DFT results

Task: estimate the PET-OMat-S (machine-learned potential) result for CHf₃N₂ [P3̄m1, trigonal] (-1% uniaxial strain along [0001]).
Answer: ΔE vs. the undeformed cell 1.331 meV per atom and uniaxial normal stress (compression negative) -3.534 GPa

Q: What does MACE-MPA-0+D3(BJ) (machine-learned potential) give for rocksalt AgCl [Fm3̄m, cubic] (+4.5% shear strain between [001] and [110])?
A: The ΔE vs. the undeformed cell is 0.568 meV per atom and the τ is 0.193 GPa.